In3Sb (#194) by r2SCAN+rVV10 => average Bader volume of In 25.1 Å³, average Bader volume of Sb 32.4 Å³
MnPt3Te8 (#166) by r2SCAN+rVV10 => average Bader volume of Mn 12.6 Å³, average Bader volume of Pt 20.3 Å³, average Bader volume of Te 31.7 Å³
SrPdZnGa (#160) by r²SCAN => average Bader volume of Sr 21.5 Å³, average Bader volume of Pd 26.0 Å³, average Bader volume of Zn 18.3 Å³, average Bader volume of Ga 25.3 Å³
PbCu2(SeO3)2Br2 (#63) by r2SCAN+U => average Bader volume of Pb 23.4 Å³, average Bader volume of Cu 10.6 Å³, average Bader volume of Se 15.6 Å³, average Bader volume of Br 36.4 Å³, average Bader volume of O 13.4 Å³
AcMgOsO6 (#149) by r²SCAN => average Bader volume of Mg 4.5 Å³, average Bader volume of Ac 22.6 Å³, average Bader volume of Os 9.4 Å³, average Bader volume of O 14.8 Å³
Rb3BeF5 (#140) by r²SCAN => average Bader volume of Rb 24.5 Å³, average Bader volume of Be 1.3 Å³, average Bader volume of F 16.1 Å³
SrCa3Ag8 (#160) by r²SCAN => average Bader volume of Sr 20.0 Å³, average Bader volume of Ca 15.6 Å³, average Bader volume of Ag 25.5 Å³
Y3CuGa3 (#12) by r²SCAN => average Bader volume of Y 17.3 Å³, average Bader volume of Cu 19.7 Å³, average Bader volume of Ga 26.8 Å³
C6H14Mn2N2O10P2 (#14) by r2SCAN+rVV10 => average Bader volume of N 10.4 Å³, average Bader volume of H 5.4 Å³, average Bader volume of Mn 10.2 Å³, average Bader volume of C 6.8 Å³, average Bader volume of P 3.7 Å³, average Bader volume of O 15.9 Å³
C4H8O2S2 (#14) by r2SCAN+rVV10 => average Bader volume of C 9.3 Å³, average Bader volume of H 5.6 Å³, average Bader volume of O 16.9 Å³, average Bader volume of S 17.2 Å³
SrLaMnTaO6 (#7) by r2SCAN+U => average Bader volume of Sr 16.0 Å³, average Bader volume of La 18.1 Å³, average Bader volume of Mn 9.6 Å³, average Bader volume of Ta 8.9 Å³, average Bader volume of O 13.4 Å³
C4H8MgN2O8S (#2) by r2SCAN+rVV10 => average Bader volume of N 15.9 Å³, average Bader volume of H 1.8 Å³, average Bader volume of Mg 4.6 Å³, average Bader volume of C 6.5 Å³, average Bader volume of O 17.2 Å³, average Bader volume of S 19.7 Å³
Y4Ni2Ga5 (#10) by r²SCAN => average Bader volume of Y 16.0 Å³, average Bader volume of Ni 18.9 Å³, average Bader volume of Ga 24.1 Å³
Y8MgC4 (C2/m) by r²SCAN => average Bader volume of Y 20.2 Å³, average Bader volume of Mg 45.6 Å³, average Bader volume of C 22.0 Å³
Sr3P6O6N8 (#147) by r²SCAN => average Bader volume of Sr 17.2 Å³, average Bader volume of P 3.2 Å³, average Bader volume of O 15.1 Å³, average Bader volume of N 14.8 Å³
Ba2NiTe3O12 (#166) by r2SCAN+U => average Bader volume of Ba 28.2 Å³, average Bader volume of Ni 8.6 Å³, average Bader volume of Te 8.5 Å³, average Bader volume of O 14.1 Å³
Ca2Au4Zn3Sn (#115) by r²SCAN => average Bader volume of Ca 14.8 Å³, average Bader volume of Au 27.5 Å³, average Bader volume of Zn 15.6 Å³, average Bader volume of Sn 23.0 Å³
AgAu2O4 (#88) by r²SCAN => average Bader volume of Ag 15.7 Å³, average Bader volume of Au 15.2 Å³, average Bader volume of O 11.2 Å³
La2Cu7Al (#115) by r²SCAN => average Bader volume of La 21.8 Å³, average Bader volume of Cu 16.9 Å³, average Bader volume of Al 11.8 Å³
RaUS3 (#62) by r2SCAN+rVV10 => average Bader volume of Ra 31.6 Å³, average Bader volume of U 19.3 Å³, average Bader volume of S 31.3 Å³
AgCr4SnSe8 (#216) by r²SCAN => average Bader volume of Ag 23.5 Å³, average Bader volume of Cr 11.1 Å³, average Bader volume of Sn 24.9 Å³, average Bader volume of Se 28.3 Å³
δ-germanium(IV) sulfide by r2SCAN+rVV10 => average Bader volume of Ge 12.8 Å³, average Bader volume of S 29.5 Å³
C6H21BN3P (Cc) by r2SCAN+rVV10 => average Bader volume of C 9.1 Å³, average Bader volume of H 7.3 Å³, average Bader volume of B 3.8 Å³, average Bader volume of P 8.3 Å³, average Bader volume of N 12.0 Å³
Zr4AlSnC2 (P-6m2) by r²SCAN => average Bader volume of Zr 14.3 Å³, average Bader volume of Al 26.3 Å³, average Bader volume of Sn 28.6 Å³, average Bader volume of C 14.8 Å³
Sr2CrF6 (#136) by r2SCAN+U => average Bader volume of Sr 17.6 Å³, average Bader volume of Cr 11.0 Å³, average Bader volume of F 17.6 Å³
C8H6FKO3 (#14) by r2SCAN+rVV10 => average Bader volume of K 19.9 Å³, average Bader volume of H 6.2 Å³, average Bader volume of C 9.4 Å³, average Bader volume of O 16.7 Å³, average Bader volume of F 15.2 Å³
Ba2ThPoO6 (#148) by r²SCAN => average Bader volume of Ba 24.6 Å³, average Bader volume of Th 17.6 Å³, average Bader volume of Po 15.6 Å³, average Bader volume of O 15.7 Å³
YNiZnSi2 (#119) by r²SCAN => average Bader volume of Y 14.8 Å³, average Bader volume of Ni 14.6 Å³, average Bader volume of Zn 13.4 Å³, average Bader volume of Si 17.7 Å³
Sr2MnPt4Ge3 (#115) by r²SCAN => average Bader volume of Sr 17.6 Å³, average Bader volume of Mn 13.2 Å³, average Bader volume of Pt 24.8 Å³, average Bader volume of Ge 16.6 Å³
CsRbSnSe2S (#12) by r2SCAN+rVV10 => average Bader volume of Cs 40.8 Å³, average Bader volume of Rb 29.4 Å³, average Bader volume of Sn 20.4 Å³, average Bader volume of Se 45.3 Å³, average Bader volume of S 36.5 Å³
In3SnBr5 (#19) by r2SCAN+rVV10 => average Bader volume of In 28.5 Å³, average Bader volume of Sn 24.2 Å³, average Bader volume of Br 34.7 Å³
InSeBr (indium selenobromide) (#14) by r2SCAN+rVV10 => average Bader volume of In 17.0 Å³, average Bader volume of Se 33.2 Å³, average Bader volume of Br 35.0 Å³